First-principles data

compound  system  theory  remark  d(vacancy–In) for the closest In [Å]  d(vacancy–In) for the 2nd nearest In [Å]  distance from the vacancy to the 3rd nearest In atom [Å]  d(vac–In) for the 4th nearest In atom [Å]
bixbyite In2O3  vacancy on the O sublattice, electrically neutral  HSE06  a lower structure may have been missed; this charge state may not be the stable one  2.02  2.17  2.26  2.29